First-principles data

| Formula | Case | Functional | Remark | Estimated outward kinetic energy of the ejected Br atom after a recoil of 6.028 eV [eV] |
|---|---|---|---|---|
| m-HfO2(-111) bearing 2.3 nm⁻² terminal and 2.3 nm⁻² bridging OH, then with Br substituted for OH at 3.1 nm⁻² | recoil ejection of Br from the surface, T = 0 K, cell area A = 1.31 nm², outward recoil ⊥ surface, Br bound to 2 substrate Hf atoms, height −0.29 Å relative to the topmost atom | r2SCAN molecular dynamics | not checked against measurements; it probably comes clear as an ion, and the cost of making it neutral is counted | 0.01 |